When Ag2AuIn4Sn2 [I4/mmm, tetragonal] is calculated with r2SCAN meta-GGA, the bulk modulus B_0 is 62 GPa.

We ran r2SCAN meta-GGA on MgCuP [F-43m, cubic] and found that its calculated band-gap energy is 1.1 eV.

When Mo3Co3Ge2P [P-62m, hexagonal] is calculated with GGA-PBE, the theoretical density is 9.02 g/cm³, the decomposition energy (negative if stable) is 42 meV atom⁻¹, the E_coh is 5.27 eV atom⁻¹ and the Fermi-level density of states is 0.95 per eV per atom.

When KCaH3 [Pnma, orthorhombic] is calculated with r2SCAN meta-GGA, the enthalpy of formation is -0.5 eV atom⁻¹.

We ran HSE06 hybrid DFT on MgCoH3 [R-3c, rhombohedral] and found that its E_g^HSE06 is 3.53 eV.

When LaGe3 [R-3m, rhombohedral] is calculated with r2SCAN meta-GGA, the theoretical density is 6.75 g/cm³, the decomposition energy (negative if stable) is 98 meV atom⁻¹, the E_coh is 4.36 eV atom⁻¹ and the Fermi-level density of states is 0.43 per eV per atom.

When Na3Ga2Bi3 [Cmcm, orthorhombic] is calculated with r2SCAN+rVV10, the enthalpy of formation is -0.2 eV atom⁻¹.

We ran r2SCAN meta-GGA on LuZn2 [Fd-3m] and found that its shear modulus μ is 48.7 GPa and its elastic modulus is 122 GPa.